* clean NiSi(010) (Pnma setting, b the shortest axis), surface Si atom (bonded to 4 Ni and Si, and to Si of the adsorbate; 0.1 Å above the adsorbate-free surface's top heavy atom) beside intact adsorbed SiI4, coverage 0.89 × 10¹⁴ cm⁻²: r2SCAN+rVV10 (remark: the thin slab distorts; the surface is metastable, as it has a lower form; partly dissociated, with a bond stretched by over 18%; at best metastable, as a reacted form is lower) shortest Si–Ni bond 2.25 Å, longest Si–Ni bond length 2.51 Å, silicon–silicon bond length 2.49 Å, Si–Si_ads bond length 2.43 Å